* CO adsorbate on the Al/Ru-terminated RuAl(110) facet: rev-vdW-DF2 (remark: this method missed its lab check on binding energies) harmonic Gibbs free energy of adsorption at 10 Pa and 200 °C -1.12 eV, harmonic Gibbs free energy of adsorption at 10 Pa and 300 °C -0.89 eV, harmonic Gibbs free energy of adsorption at 10 Pa and 400 °C -0.67 eV
* Al(CH3CH(CH2)CH3)2(iPr-amd) adsorbed on Al-terminated NiAl(100), iPr-amd: N,N'-diisopropylacetamidinate: r²SCAN+rVV10//rev-vdW-DF2 (remark: the same calculation in rev-vdW-DF2 missed its lab check on binding energies) harmonic Gibbs free energy of adsorption at 10 Pa and 200 °C -0.49 eV, harmonic Gibbs free energy of adsorption at 10 Pa and 300 °C -0.12 eV, harmonic Gibbs free energy of adsorption at 10 Pa and 400 °C 0.26 eV
* Cu(acac)2 adsorbed on Al/Cu-terminated θ-CuAl2(101), acac: acetylacetonate: RPBE//rev-vdW-DF2 (remark: the same calculation in rev-vdW-DF2 missed its lab check on binding energies; some starts fell apart, so it may be short-lived) harmonic Gibbs free energy of adsorption at 10 Pa and 200 °C -0.70 eV, harmonic Gibbs free energy of adsorption at 10 Pa and 300 °C -0.39 eV, harmonic Gibbs free energy of adsorption at 10 Pa and 400 °C -0.09 eV
* Al-terminated D0₂₃-ZrAl3(110) with adsorbed Al(CH3CH(CH2)CH3)2Cl: optB88-vdW//rev-vdW-DF2 (remark: the same calculation in rev-vdW-DF2 missed its lab check on binding energies; some starts fell apart, so it may be short-lived) harmonic Gibbs free energy of adsorption at 10 Pa and 200 °C -0.20 eV, harmonic Gibbs free energy of adsorption at 10 Pa and 300 °C 0.10 eV, harmonic Gibbs free energy of adsorption at 10 Pa and 400 °C 0.40 eV